{"formula": "PbTi2C MAX phase", "case": "no spin", "xc": "r2SCAN meta-GGA", "density [g/cm³]": 8.39, "cohesion energy [eV atom⁻¹]": 5.63, "electronic density of states at the Fermi level N(E_F) [per eV per atom]": 0.513, "experiment": "PbTi2C (P63/mmc): density = 8.55 g/cm³ (theoretical density from lattice parameters)"}
{"formula": "Sn12Pt18Sb24F", "sg": "No. 1", "case": "no spin", "xc": "r2SCAN meta-GGA", "density [g/cm³]": 10.14, "cohesion energy [eV atom⁻¹]": 4.22, "electronic density of states at the Fermi level N(E_F) [per eV per atom]": 0.24}
{"formula": "intermetallic GdYPt", "sg": "No. 62", "xc": "r2SCAN+rVV10", "density [g/cm³]": 9.76, "energy relative to the most stable decomposition products [meV/atom]": 2, "cohesion energy [eV atom⁻¹]": 5.86, "electronic density of states at the Fermi level N(E_F) [per eV per atom]": 0.72}
{"formula": "Sc16RhAl47", "sg": "I4/mmm", "xc": "r2SCAN meta-GGA", "density [g/cm³]": 3.19, "energy relative to the most stable decomposition products [meV/atom]": 11, "cohesion energy [eV atom⁻¹]": 4.23, "electronic density of states at the Fermi level N(E_F) [per eV per atom]": 0.30}
{"formula": "2H delafossite copper aluminum dioxide", "xc": "r2SCAN meta-GGA", "density [g/cm³]": 5.14, "energy relative to the most stable decomposition products [meV/atom]": -27, "cohesion energy [eV atom⁻¹]": 5.58, "experiment": "CuAlO2 (delafossite, R-3m): density = 5.06 g/cm³"}
{"formula": "Ni2Te4I", "sg": "No. 5", "xc": "r2SCAN+rVV10", "density [g/cm³]": 6.85, "energy relative to the most stable decomposition products [meV/atom]": 57, "cohesion energy [eV atom⁻¹]": 3.22, "electronic density of states at the Fermi level N(E_F) [per eV per atom]": 0.25}
{"formula": "intermetallic TaRhAl", "sg": "No. 62", "xc": "r2SCAN meta-GGA", "density [g/cm³]": 11.10, "energy relative to the most stable decomposition products [meV/atom]": 248, "cohesion energy [eV atom⁻¹]": 6.20, "electronic density of states at the Fermi level N(E_F) [per eV per atom]": 0.61}
{"formula": "lithium iridate", "sg": "No. 2", "xc": "r2SCAN meta-GGA", "density [g/cm³]": 7.88, "energy relative to the most stable decomposition products [meV/atom]": 9}
{"formula": "intermetallic SrNi3", "sg": "No. 194", "xc": "r2SCAN meta-GGA", "density [g/cm³]": 6.07, "energy relative to the most stable decomposition products [meV/atom]": 26, "cohesion energy [eV atom⁻¹]": 3.94, "electronic density of states at the Fermi level N(E_F) [per eV per atom]": 0.87}
{"formula": "K2SiP2", "sg": "No. 72", "xc": "r2SCAN+rVV10", "density [g/cm³]": 2.10, "energy relative to the most stable decomposition products [meV/atom]": -104, "cohesion energy [eV atom⁻¹]": 3.36}
{"formula": "NaLuTi2O6", "sg": "Pmn21", "xc": "r2SCAN meta-GGA", "density [g/cm³]": 6.01, "energy relative to the most stable decomposition products [meV/atom]": 1, "cohesion energy [eV atom⁻¹]": 6.48}
{"formula": "KMg4P3O12", "sg": "No. 2", "xc": "r2SCAN meta-GGA", "density [g/cm³]": 2.93, "energy relative to the most stable decomposition products [meV/atom]": 11, "cohesion energy [eV atom⁻¹]": 5.40, "experiment": "KMg4P3O12 (orthorhombic, Pnnm): density = 2.898 g/cm³ (X-ray density)"}